First-principles data

compound	case	theory	remark	molecular adsorption energy (negative if bound) [eV]
clean (0001) facet of Ru	HfCl4 adsorbed on a full inhibitor layer of diethyl sulfide (bound by Et2S → C2H5S* + C2H5*; 2.5 per nm²), supercell area of 1.57 nm²	optB88-vdW//r2SCAN+rVV10	not checked against measurements; the inhibitors move aside, over an unknown barrier	-1.57
a-SiO₂ (4.1 OH/nm²)	1-octanethiol adsorbed, supercell area of 2.90 nm²	optB88-vdW//r2SCAN+rVV10	not checked against measurements; one patch of a glass that a learned potential made; the slab has a lower form	-1.32
bare TiN(100) slab	tetrakis(ethylmethylamido)hafnium adsorbed, supercell area of 1.16 nm²	optB88-vdW//r2SCAN+rVV10	not checked against measurements; crowded by its periodic images	-2.68
a-Si₃N₄ surface bearing 4.3 NH₂ groups and 4.3 NH groups per nm²	(cyclopentadienyl)tris(dimethylamido)hafnium adsorbed on a full inhibitor layer of acetylacetone (enol) (bound by Hacac + NH2* → C5H7O2* + NH3; 3.4 per nm²), less one molecule per cell,, supercell area of 1.16 nm²	HSE06-D3(BJ)//r2SCAN+rVV10	not checked against measurements; one patch of a glass that a learned potential made; the slab has a lower form	-0.88
a-HfO₂ (6.7 OH/nm²)	tetrakis(dimethylamido)hafnium adsorbed on a full inhibitor layer of ethanethiol (bound by EtSH + OH* → C2H5S* + H2O; 3.3 per nm²), less one molecule per cell,, supercell area of 1.19 nm²	optB88-vdW//r2SCAN+rVV10	not checked against measurements; one patch of a glass that a learned potential made	-1.49
bare Mo(110)	triisobutylaluminium adsorbed, 1.54 nm² cell	r2SCAN+rVV10	-	-3.04
a-Al₂O₃ (7.2 OH/nm²)	WCl5 adsorbed on a full inhibitor layer of bis(dimethylamino)dimethylsilane (bound by SiMe2(NMe2)2 + H* → SiC4H12N* + C2H7N; 1.8 per nm²), less one molecule per cell,, supercell area of 1.11 nm²	optB88-vdW//r2SCAN+rVV10	not checked against measurements; includes a rearrangement of the surface; one patch of a glass that a learned potential made; the slab has a lower form	-1.93
amorphous Ta2O5 with 4.7 OH per nm²	Mo(CO)6 adsorbed, 1.27 nm² cell	ωB97M-V//r2SCAN+rVV10	not checked against measurements; one patch of a glass that a learned potential made; the slab has a lower form	-0.86
clean (111) facet of Cu	tetrakis(ethylmethylamido)hafnium adsorbed on a full inhibitor layer of butylphosphonic acid (bound by BuPO3H2 → PC4H10O3* + ½ H2; 5.4 per nm²), supercell area of 1.48 nm²	r2SCAN+rVV10	not checked against measurements	-0.59
clean (110) facet of W	Mo(CO)6 adsorbed on a full inhibitor layer of bis(dimethylamino)dimethylsilane (bound by SiMe2(NMe2)2 → SiC4H12N* + C2H6N*; 1.3 per nm²), less one molecule per cell,, supercell area of 1.48 nm²	rev-vdW-DF2//r2SCAN+rVV10	not checked against measurements; the adsorbed molecule has taken so much charge that it has all but reacted	-4.55